First-principles data

With HSE06 ΔSCF on r2SCAN+rVV10 geometries, we obtain for a surface Zn atom (bonded to 4 O, and to F of the adsorbate; 1.1 Å below the adsorbate-free surface's top heavy atom) beside reacted ClF3 (split into ClF2 (on O and Zn) and F (on Zn)) on hydroxylated wurtzite ZnO(0001), with 5.6 bridging OH per nm² (coverage 0.92 per nm²) (remark: its lab check passed, but had no case like this; the slab has an unscreened polarization field; the slab's own field lowers the top's lines by roughly 0.2 eV against the substrate's; other products may be lower) a core-level Zn 2p3/2 binding-energy shift (relative to the substrate's own line) of 0.27 eV.